Simulation summary

orthorhombic AgCoCuPt (Pmm2); rMS-RPBEl; DOS within ~0.2 eV of EF: 0.594 states/eV per atom; Fermi velocity averaged over the Fermi surface: 4.532 10⁵ m/s; spin polarization around the Fermi energy: -40.53 %; largest local magnetic moment (spin contribution): 2.102 Bohr magnetons
hexagonal Ag3Cd3Mg2 (P-6m2), +0.8% axial strain in the [1-100] direction; r²SCAN; DOS within ~0.2 eV of EF: 0.298 states/eV per atom; strain energy: 0.239 meV/atom; stress along the uniaxial loading direction (positive for tension): 0.664 GPa
CrIrPd6 (P4/mmm); GGA-PBEsol (remark: doubtful); DOS within ~0.2 eV of EF: 1.399 states/eV per atom; spin polarization around the Fermi energy: 21.34 %; largest local magnetic moment (spin contribution): 2.950 Bohr magnetons
orthorhombic Fe2MnPb3 (Cmmm); HSE; DOS within ~0.2 eV of EF: 0.345 states/eV per atom; spin polarization around the Fermi energy: -11.97 %; shear modulus (VRH average): 29.73 GPa; isotropic Young's modulus in the Voigt–Reuss–Hill (VRH) scheme: 75.78 GPa; largest local magnetic moment (spin contribution): 4.146 Bohr magnetons; Voigt-Reuss-Hill Poisson ratio ν_VRH: 0.275
NbPd2Al (P63/mmc); HSE; DOS within ~0.2 eV of EF: 0.442 states/eV per atom
hexagonal FePtSi (P6_3/mmc), using the FeNiSi cell parameters; DFT-LDA; DOS within ~0.2 eV of EF: 0.938 states/eV per atom; largest local magnetic moment (spin contribution): 0.000 Bohr magnetons
tetragonal Ga4V5 (I4/mmm), +2.25% biaxial strain in (001), no Poisson relaxation; GGA-PBEsol; DOS within ~0.2 eV of EF: 0.561 states/eV per atom; strain energy: 13.06 meV/atom; mean in-plane stress σ∥ (positive = tensile): 6.493 GPa
rhombohedral C5NbSi4 (R3m); LAK; DOS within ~0.2 eV of EF: 0.289 states/eV per atom
trigonal Co6N (P-31m); DFT-LDA; DOS within ~0.2 eV of EF: 1.294 states/eV per atom; spin polarization around the Fermi energy: -49.21 %; largest local magnetic moment (spin contribution): 1.217 Bohr magnetons
Co2Ni2Cu3 (Imm2), at 16 GPa; GGA-PBEsol; DOS within ~0.2 eV of EF: 1.002 states/eV per atom; spin polarization around the Fermi energy: -66.20 %; largest local magnetic moment (spin contribution): 1.582 Bohr magnetons
monoclinic Co3Ru7 (C2/m); WC; DOS within ~0.2 eV of EF: 1.096 states/eV per atom
orthorhombic N5Ta2W3 (Amm2), pressure: 2.5 GPa; MGGAC; DOS within ~0.2 eV of EF: 0.373 states/eV per atom
tetragonal Cu2MgN4W (I-42m), -3% axial strain in the [100] direction; BLYP; DOS within ~0.2 eV of EF: 0.633 states/eV per atom
tetragonal CeFeGe2Mn (I-4m2); r²SCAN (remark: doubtful: the average over energy may be far from the value at the Fermi level itself, and can even change the other way); DOS within ~0.2 eV of EF: 1.072 states/eV per atom; spin polarization around the Fermi energy: -17.49 %
rhombohedral Co2Fe5Ni (R3m); r²SCAN; DOS within ~0.2 eV of EF: 0.681 states/eV per atom; spin polarization around the Fermi energy: -59.74 %; largest local magnetic moment (spin contribution): 3.005 Bohr magnetons
orthorhombic BiLa2Te2Y (Imm2); HSE; DOS within ~0.2 eV of EF: 0.439 states/eV per atom